Relaxed structures from a DFT study of Se on N's site at the threading edge (a-type) dislocation in AlN (P63mc)

They can include metastable forms and reference structures, such as a clean host or a free molecule. Learned potentials proposed many of the starting structures, and made any amorphous part.

The defect in the dipole's cell (Al340N339Se, net moment 1 μB), relaxed in r2SCAN:
680
Lattice="26.4386 0 -0.0002 1.6211 26.9622 -0.0001 0 0 9.9566" pbc="T T T"
Al 26.347 19.302 0
Al 23.54 18.842 0.05
Al 20.895 18.917 0.112
Al 24.309 21.974 0.087
Al 19.936 22.053 0.093
N 8.987 9.063 1.819
N 22.211 16.203 1.841
N 22.177 0.148 1.903
N 18.903 0.191 1.902
N 25.488 0.265 1.899
N 2.372 0.435 1.897
N 15.574 0.383 1.9
N 5.688 0.605 1.898
N 12.259 0.576 1.899
N 8.973 0.674 1.899
N 20.56 2.82 1.896
N 23.795 2.829 1.897
N 0.634 2.94 1.897
N 17.313 2.904 1.898
N 3.95 3.11 1.898
N 14.009 3.086 1.899
N 7.309 3.314 1.901
N 10.656 3.305 1.901
N 19.002 5.519 1.893
N 22.18 5.479 1.892
N 25.368 5.52 1.893
N 2.158 5.649 1.898
N 15.797 5.641 1.898
N 5.455 5.866 1.905
N 12.513 5.863 1.906
N 8.98 6.253 1.932
N 20.658 8.187 1.883
N 23.722 8.181 1.884
N 17.616 8.287 1.883
N 26.776 8.272 1.884
N 3.339 8.462 1.88
N 14.63 8.472 1.88
N 6.215 8.751 1.856
N 11.759 8.753 1.856
N 22.195 10.879 1.875
N 25.182 10.932 1.876
N 19.215 10.957 1.875
N 1.69 11.116 1.878
N 16.279 11.149 1.876
N 4.593 11.369 1.872
N 13.377 11.383 1.87
N 7.489 11.62 1.857
N 10.483 11.623 1.856
N 20.723 13.609 1.865
N 23.679 13.582 1.868
N 17.816 13.829 1.872
N 26.598 13.769 1.875
N 3.064 14.02 1.878
N 14.904 14.048 1.873
N 5.991 14.234 1.871
N 11.978 14.244 1.869
N 8.985 14.31 1.868
N 25.091 16.397 1.863
N 19.342 16.495 1.859
N 1.538 16.678 1.882
N 16.429 16.722 1.872
N 4.479 16.877 1.879
N 13.484 16.898 1.873
N 7.474 16.982 1.876
N 10.49 16.988 1.874
N 23.575 18.991 1.871
N 20.953 19.123 1.919
N 26.371 19.32 1.878
N 18.039 19.378 1.859
N 2.887 19.514 1.883
N 15.063 19.548 1.875
N 5.914 19.632 1.882
N 8.975 19.68 1.881
N 12.035 19.651 1.879
N 19.986 21.971 1.893
N 16.855 22.133 1.877
N 27.432 22.06 1.888
N 4.201 22.221 1.891
N 7.38 22.317 1.889
N 10.543 22.337 1.887
N 13.698 22.274 1.885
N 22.151 24.402 1.912
N 25.537 24.54 1.902
N 2.431 24.733 1.898
N 18.739 24.66 1.903
N 15.44 24.837 1.895
N 5.714 24.892 1.895
N 8.961 24.978 1.894
N 12.19 24.96 1.894
N 24.15 21.813 1.953
Al 18.923 2.002 2.476
Al 22.174 1.962 2.476
Al 25.455 2.064 2.477
Al 2.326 2.226 2.477
Al 15.625 2.176 2.478
Al 5.659 2.406 2.477
Al 12.3 2.379 2.477
Al 8.981 2.487 2.476
Al 20.581 4.619 2.478
Al 23.78 4.629 2.478
Al 0.571 4.732 2.479
Al 17.375 4.703 2.478
Al 3.846 4.896 2.481
Al 14.115 4.875 2.481
Al 7.209 5.104 2.499
Al 10.766 5.095 2.501
Al 19.104 7.315 2.48
Al 22.187 7.274 2.48
Al 25.278 7.315 2.481
Al 1.91 7.437 2.484
Al 16.052 7.435 2.482
Al 4.909 7.629 2.485
Al 13.065 7.628 2.484
Al 7.733 7.933 2.49
Al 10.243 7.934 2.491
Al 20.682 9.977 2.478
Al 23.702 9.969 2.479
Al 17.689 10.083 2.478
Al 26.709 10.064 2.481
Al 3.227 10.256 2.479
Al 14.747 10.273 2.476
Al 6.126 10.524 2.474
Al 11.85 10.529 2.473
Al 8.988 10.76 2.472
Al 19.212 12.741 2.475
Al 22.193 12.655 2.476
Al 25.185 12.709 2.479
Al 1.685 12.907 2.478
Al 16.293 12.949 2.473
Al 4.593 13.155 2.477
Al 13.383 13.172 2.473
Al 7.507 13.369 2.478
Al 10.468 13.373 2.476
Al 23.693 15.337 2.48
Al 20.7 15.373 2.473
Al 26.612 15.549 2.479
Al 17.816 15.628 2.471
Al 3.07 15.811 2.48
Al 14.906 15.843 2.472
Al 6.005 16.007 2.479
Al 11.967 16.019 2.476
Al 8.985 16.079 2.477
Al 22.191 17.915 2.483
Al 25.074 18.156 2.487
Al 19.403 18.3 2.486
Al 1.477 18.47 2.484
Al 16.502 18.522 2.469
Al 4.436 18.661 2.48
Al 13.524 18.684 2.473
Al 7.459 18.762 2.477
Al 10.5 18.769 2.475
Al 25.936 21.062 2.494
Al 18.402 21.155 2.459
Al 2.658 21.288 2.475
Al 15.241 21.334 2.467
Al 5.821 21.415 2.474
Al 12.105 21.437 2.471
Al 8.968 21.465 2.473
Al 23.886 23.645 2.492
Al 20.357 23.663 2.481
Al 27.262 23.842 2.476
Al 17.042 23.913 2.466
Al 4.114 24.006 2.475
Al 7.358 24.106 2.474
Al 10.571 24.127 2.473
Al 13.786 24.062 2.471
Al 22.148 26.248 2.475
Al 25.478 26.35 2.477
Al 18.815 26.437 2.479
Al 2.371 26.523 2.476
Al 15.499 26.63 2.473
Al 5.685 26.685 2.474
Al 8.964 26.776 2.474
Al 12.218 26.758 2.473
Al 22.783 20.546 2.573
N 7.701 7.844 4.342
N 10.274 7.842 4.343
N 8.988 10.73 4.329
N 22.171 17.911 4.319
N 25.075 18.128 4.347
N 18.922 2.02 4.389
N 22.176 1.98 4.388
N 25.457 2.089 4.386
N 15.626 2.198 4.389
N 2.326 2.255 4.386
N 5.662 2.434 4.391
N 12.295 2.406 4.392
N 8.98 2.51 4.391
N 20.583 4.631 4.382
N 23.781 4.643 4.381
N 17.378 4.716 4.384
N 0.567 4.75 4.382
N 3.841 4.918 4.386
N 14.12 4.894 4.388
N 7.222 5.136 4.394
N 10.748 5.128 4.395
N 19.109 7.312 4.372
N 22.188 7.275 4.373
N 25.274 7.316 4.372
N 1.895 7.431 4.37
N 16.067 7.424 4.37
N 4.877 7.605 4.363
N 13.096 7.601 4.364
N 20.681 9.967 4.366
N 23.704 9.963 4.367
N 17.684 10.066 4.366
N 26.714 10.053 4.368
N 3.232 10.237 4.367
N 14.742 10.25 4.365
N 6.13 10.496 4.354
N 11.845 10.499 4.354
N 22.193 12.644 4.36
N 19.2 12.72 4.36
N 25.194 12.698 4.363
N 1.7 12.886 4.367
N 16.277 12.922 4.363
N 4.606 13.134 4.364
N 13.368 13.148 4.361
N 7.514 13.349 4.352
N 10.459 13.352 4.351
N 20.69 15.349 4.35
N 23.693 15.331 4.356
N 26.625 15.528 4.364
N 17.797 15.592 4.36
N 3.081 15.792 4.369
N 14.891 15.82 4.362
N 6.012 15.992 4.364
N 11.956 16.002 4.361
N 8.984 16.066 4.361
N 19.351 18.225 4.35
N 1.47 18.454 4.373
N 16.483 18.498 4.362
N 4.434 18.651 4.373
N 13.514 18.672 4.367
N 7.456 18.757 4.37
N 10.495 18.763 4.368
N 18.312 21.143 4.363
N 25.944 21.078 4.395
N 2.653 21.294 4.388
N 15.225 21.335 4.378
N 5.816 21.422 4.381
N 12.1 21.441 4.377
N 8.965 21.471 4.378
N 20.39 23.679 4.394
N 23.906 23.656 4.398
N 17.039 23.939 4.386
N 27.259 23.863 4.392
N 4.111 24.027 4.387
N 7.356 24.124 4.383
N 10.57 24.142 4.382
N 13.784 24.081 4.383
N 22.151 26.262 4.397
N 25.482 26.377 4.391
N 18.821 26.453 4.393
N 2.372 26.553 4.387
N 5.686 26.711 4.387
N 15.496 26.658 4.388
N 8.964 26.799 4.386
N 12.216 26.781 4.387
N 22.9 20.613 4.474
Al 5.442 5.875 4.94
Al 12.528 5.868 4.94
Al 8.984 6.308 4.861
Al 8.988 9.003 4.941
Al 20.874 19.119 4.902
Al 24.231 21.851 4.947
Al 18.896 0.21 4.965
Al 22.173 0.172 4.963
Al 25.491 0.297 4.965
Al 15.577 0.397 4.965
Al 2.375 0.466 4.965
Al 5.691 0.629 4.963
Al 12.259 0.597 4.962
Al 8.975 0.693 4.961
Al 20.558 2.836 4.964
Al 17.312 2.922 4.963
Al 23.795 2.851 4.963
Al 0.635 2.967 4.963
Al 3.95 3.137 4.961
Al 14.011 3.106 4.961
Al 7.31 3.34 4.954
Al 10.657 3.329 4.954
Al 19.006 5.527 4.962
Al 22.18 5.488 4.963
Al 25.365 5.533 4.962
Al 15.807 5.648 4.957
Al 2.149 5.661 4.958
Al 20.658 8.184 4.965
Al 23.721 8.18 4.966
Al 17.619 8.278 4.965
Al 26.774 8.268 4.966
Al 3.334 8.447 4.966
Al 14.637 8.455 4.964
Al 6.219 8.716 4.956
Al 11.756 8.716 4.955
Al 19.206 10.943 4.966
Al 22.193 10.87 4.967
Al 25.187 10.921 4.969
Al 1.701 11.097 4.968
Al 16.268 11.128 4.964
Al 4.608 11.346 4.964
Al 13.365 11.358 4.962
Al 7.502 11.59 4.961
Al 10.473 11.593 4.96
Al 20.712 13.592 4.966
Al 23.68 13.572 4.969
Al 26.614 13.746 4.969
Al 17.798 13.803 4.962
Al 3.082 13.996 4.967
Al 14.888 14.026 4.962
Al 6.007 14.213 4.966
Al 11.965 14.224 4.963
Al 8.987 14.293 4.963
Al 22.189 16.208 4.971
Al 25.101 16.367 4.975
Al 19.321 16.459 4.965
Al 1.55 16.655 4.97
Al 16.418 16.703 4.959
Al 4.49 16.86 4.97
Al 13.476 16.881 4.964
Al 7.479 16.971 4.967
Al 10.488 16.977 4.965
Al 23.548 18.913 4.95
Al 26.356 19.298 4.984
Al 18.032 19.365 4.964
Al 2.881 19.502 4.976
Al 15.063 19.539 4.965
Al 5.913 19.628 4.971
Al 12.036 19.647 4.967
Al 8.976 19.678 4.968
Al 19.975 21.877 4.976
Al 16.847 22.145 4.971
Al 27.445 22.077 4.982
Al 4.203 22.235 4.972
Al 7.382 22.328 4.968
Al 10.545 22.345 4.966
Al 13.698 22.282 4.966
Al 22.135 24.421 4.971
Al 18.754 24.644 4.969
Al 25.539 24.579 4.971
Al 2.433 24.764 4.968
Al 5.718 24.915 4.967
Al 15.444 24.855 4.963
Al 8.964 24.995 4.965
Al 12.193 24.976 4.964
N 6.215 8.751 6.834
N 11.76 8.753 6.834
N 8.988 9.063 6.798
N 13.377 11.383 6.848
N 7.489 11.62 6.835
N 10.483 11.623 6.835
N 20.724 13.613 6.843
N 23.678 13.586 6.844
N 5.991 14.234 6.85
N 11.978 14.245 6.847
N 8.985 14.31 6.846
N 22.21 16.222 6.831
N 16.432 16.725 6.849
N 23.57 18.998 6.805
N 20.982 19.156 6.765
N 18.052 19.387 6.848
Al 22.482 20.563 6.805
N 24.113 21.818 6.838
N 20.076 21.943 6.816
N 18.905 0.19 6.882
N 22.176 0.15 6.88
N 25.488 0.265 6.877
N 2.372 0.434 6.876
N 15.576 0.378 6.877
N 5.688 0.604 6.877
N 12.259 0.575 6.877
N 8.973 0.674 6.878
N 20.56 2.82 6.874
N 23.795 2.83 6.875
N 0.634 2.94 6.875
N 17.314 2.903 6.877
N 3.95 3.11 6.876
N 14.009 3.084 6.877
N 7.309 3.314 6.879
N 10.657 3.305 6.88
N 19.002 5.519 6.871
N 22.18 5.479 6.87
N 25.368 5.521 6.872
N 2.158 5.649 6.876
N 15.797 5.641 6.876
N 5.454 5.866 6.883
N 12.513 5.862 6.884
N 8.98 6.253 6.91
N 20.658 8.188 6.861
N 23.722 8.182 6.862
N 17.616 8.288 6.861
N 26.776 8.273 6.862
N 3.339 8.462 6.858
N 14.631 8.473 6.858
N 22.195 10.881 6.853
N 25.181 10.933 6.854
N 19.215 10.959 6.853
N 1.69 11.116 6.857
N 16.279 11.15 6.855
N 4.593 11.37 6.851
N 17.818 13.833 6.852
N 26.598 13.771 6.854
N 3.064 14.021 6.856
N 14.905 14.049 6.851
N 25.092 16.404 6.852
N 19.35 16.509 6.851
N 1.538 16.68 6.859
N 4.479 16.877 6.857
N 13.486 16.898 6.851
N 7.474 16.982 6.854
N 10.491 16.988 6.853
N 26.364 19.326 6.867
N 2.883 19.512 6.862
N 15.071 19.548 6.854
N 5.913 19.632 6.861
N 8.976 19.68 6.859
N 12.038 19.651 6.858
N 16.879 22.131 6.873
N 27.411 22.055 6.886
N 4.195 22.219 6.872
N 7.379 22.317 6.868
N 10.544 22.336 6.867
N 13.704 22.273 6.867
N 22.154 24.403 6.898
N 25.533 24.54 6.885
N 18.748 24.644 6.878
N 2.428 24.731 6.876
N 15.443 24.835 6.873
N 5.713 24.89 6.874
N 8.961 24.977 6.873
N 12.191 24.959 6.873
Al 8.988 10.761 7.45
Al 20.705 15.379 7.447
Al 17.821 15.636 7.445
Al 14.909 15.845 7.449
Al 22.205 17.959 7.427
Al 25.04 18.18 7.444
Al 19.456 18.333 7.408
Al 16.516 18.524 7.446
Al 25.844 21.073 7.425
Al 18.459 21.163 7.414
Al 15.254 21.332 7.445
Al 23.887 23.607 7.437
Al 20.37 23.657 7.425
Al 17.048 23.916 7.444
Al 13.789 24.062 7.449
Al 25.476 26.349 7.449
Al 18.819 26.431 7.449
Al 18.923 2.001 7.454
Al 22.174 1.963 7.454
Al 25.455 2.063 7.454
Al 2.325 2.225 7.455
Al 15.626 2.174 7.454
Al 5.659 2.406 7.455
Al 12.301 2.378 7.455
Al 8.981 2.487 7.455
Al 20.581 4.62 7.455
Al 23.78 4.629 7.456
Al 0.571 4.732 7.457
Al 17.375 4.702 7.456
Al 3.846 4.896 7.459
Al 14.116 4.875 7.459
Al 7.208 5.104 7.478
Al 10.766 5.095 7.479
Al 19.104 7.316 7.458
Al 22.187 7.274 7.458
Al 25.278 7.316 7.459
Al 1.91 7.437 7.462
Al 16.052 7.435 7.46
Al 4.909 7.629 7.463
Al 13.065 7.628 7.462
Al 7.733 7.933 7.468
Al 10.243 7.934 7.469
Al 20.682 9.978 7.456
Al 23.702 9.97 7.457
Al 17.689 10.084 7.456
Al 26.709 10.064 7.459
Al 3.227 10.257 7.457
Al 14.748 10.274 7.455
Al 6.126 10.524 7.453
Al 11.85 10.529 7.451
Al 19.213 12.744 7.452
Al 22.193 12.657 7.453
Al 25.184 12.712 7.456
Al 1.684 12.908 7.457
Al 16.294 12.952 7.451
Al 4.593 13.155 7.455
Al 13.384 13.172 7.451
Al 7.507 13.369 7.456
Al 10.468 13.373 7.454
Al 23.691 15.344 7.45
Al 26.612 15.554 7.455
Al 3.069 15.812 7.457
Al 6.005 16.007 7.457
Al 11.968 16.019 7.454
Al 8.986 16.079 7.456
Al 1.466 18.473 7.459
Al 4.433 18.661 7.457
Al 13.529 18.685 7.451
Al 7.458 18.762 7.455
Al 10.502 18.769 7.453
Al 2.642 21.286 7.45
Al 5.817 21.414 7.453
Al 12.109 21.436 7.45
Al 8.968 21.465 7.452
Al 27.254 23.841 7.45
Al 4.111 24.005 7.452
Al 7.357 24.106 7.452
Al 10.572 24.126 7.452
Al 22.152 26.247 7.451
Al 2.369 26.522 7.453
Al 15.501 26.628 7.451
Al 5.684 26.684 7.453
Al 8.964 26.776 7.452
Al 12.219 26.758 7.452
N 1.896 7.432 9.348
N 16.066 7.424 9.348
N 4.877 7.605 9.341
N 13.096 7.602 9.342
N 7.701 7.844 9.32
N 10.274 7.842 9.321
N 20.68 9.967 9.344
N 23.705 9.962 9.345
N 17.683 10.066 9.344
N 26.715 10.052 9.346
N 3.233 10.238 9.345
N 14.742 10.251 9.343
N 6.13 10.496 9.333
N 11.845 10.499 9.332
N 8.988 10.73 9.307
N 22.193 12.641 9.338
N 19.198 12.718 9.337
N 25.198 12.693 9.34
N 1.701 12.887 9.345
N 16.276 12.924 9.341
N 4.607 13.134 9.342
N 13.368 13.149 9.339
N 7.514 13.349 9.331
N 10.46 13.352 9.33
N 20.687 15.34 9.325
N 23.706 15.314 9.327
N 26.629 15.532 9.341
N 17.794 15.595 9.334
N 3.081 15.794 9.347
N 14.893 15.822 9.34
N 6.012 15.992 9.342
N 11.957 16.003 9.339
N 8.984 16.067 9.339
N 22.193 17.877 9.306
N 25.052 18.145 9.327
N 19.394 18.249 9.311
N 16.503 18.503 9.34
N 13.523 18.673 9.345
N 7.456 18.757 9.348
N 10.498 18.763 9.347
Se 22.174 20.95 9.279
N 18.42 21.153 9.344
N 18.922 2.027 9.366
N 22.177 1.987 9.366
N 25.46 2.095 9.363
N 15.622 2.205 9.366
N 2.327 2.256 9.364
N 5.663 2.433 9.369
N 12.295 2.406 9.37
N 8.98 2.51 9.37
N 20.584 4.633 9.36
N 23.781 4.645 9.359
N 17.378 4.718 9.362
N 0.568 4.752 9.36
N 3.841 4.918 9.365
N 14.119 4.896 9.366
N 7.222 5.136 9.372
N 10.747 5.128 9.373
N 19.109 7.313 9.35
N 22.188 7.276 9.351
N 25.274 7.316 9.351
N 1.459 18.458 9.351
N 4.43 18.652 9.351
N 25.865 21.086 9.378
N 2.639 21.291 9.364
N 15.251 21.332 9.353
N 5.813 21.421 9.359
N 12.108 21.441 9.355
N 8.966 21.471 9.356
N 23.932 23.685 9.383
N 20.365 23.751 9.363
N 17.046 23.943 9.364
N 27.258 23.868 9.369
N 4.11 24.026 9.365
N 7.356 24.123 9.362
N 10.571 24.141 9.36
N 13.788 24.079 9.361
N 22.155 26.279 9.375
N 25.487 26.398 9.365
N 18.814 26.48 9.364
N 2.372 26.554 9.365
N 5.686 26.711 9.365
N 15.496 26.658 9.366
N 8.965 26.798 9.365
N 12.216 26.78 9.365
Al 8.984 6.308 9.839
Al 18.895 0.221 9.941
Al 22.176 0.183 9.942
Al 25.496 0.307 9.943
Al 15.571 0.41 9.943
Al 2.376 0.467 9.943
Al 5.691 0.629 9.941
Al 12.259 0.597 9.94
Al 8.975 0.693 9.94
Al 20.558 2.84 9.942
Al 17.311 2.925 9.94
Al 23.797 2.854 9.941
Al 0.636 2.97 9.941
Al 3.951 3.137 9.939
Al 14.009 3.109 9.939
Al 7.31 3.34 9.933
Al 10.657 3.329 9.933
Al 19.006 5.528 9.94
Al 22.18 5.489 9.941
Al 25.366 5.534 9.94
Al 15.806 5.649 9.935
Al 2.15 5.662 9.936
Al 5.443 5.875 9.918
Al 12.527 5.869 9.918
Al 20.658 8.184 9.944
Al 23.721 8.179 9.944
Al 17.618 8.278 9.943
Al 26.775 8.267 9.944
Al 3.334 8.447 9.944
Al 14.637 8.455 9.943
Al 6.219 8.716 9.934
Al 11.756 8.717 9.934
Al 8.988 9.004 9.92
Al 19.205 10.941 9.944
Al 22.193 10.868 9.946
Al 25.189 10.918 9.947
Al 1.702 11.097 9.945
Al 16.267 11.128 9.941
Al 4.608 11.346 9.942
Al 13.365 11.359 9.94
Al 7.502 11.59 9.939
Al 10.473 11.593 9.939
Al 20.709 13.584 9.945
Al 23.685 13.56 9.948
Al 26.615 13.746 9.946
Al 17.797 13.803 9.939
Al 3.083 13.997 9.945
Al 14.888 14.027 9.94
Al 6.007 14.213 9.944
Al 11.965 14.224 9.941
Al 8.987 14.294 9.941
Al 22.2 16.159 9.942
Al 19.316 16.449 9.93
Al 25.104 16.359 9.944
Al 1.552 16.656 9.949
Al 16.418 16.704 9.94
Al 4.491 16.86 9.948
Al 13.477 16.882 9.943
Al 7.479 16.971 9.946
Al 10.489 16.977 9.944
Al 18.052 19.368 9.937
Al 15.074 19.538 9.943
Al 5.912 19.628 9.949
Al 12.04 19.646 9.945
Al 8.977 19.678 9.946
Al 16.875 22.143 9.939
Al 27.437 22.081 9.943
Al 4.198 22.233 9.947
Al 7.382 22.327 9.945
Al 10.548 22.344 9.944
Al 13.71 22.28 9.942
Al 22.133 24.451 9.947
Al 25.557 24.616 9.943
Al 2.435 24.765 9.947
Al 5.717 24.914 9.945
Al 15.445 24.855 9.943
Al 8.964 24.994 9.943
Al 12.194 24.974 9.942
Al 2.877 19.5 9.953
Al 18.738 24.692 9.95
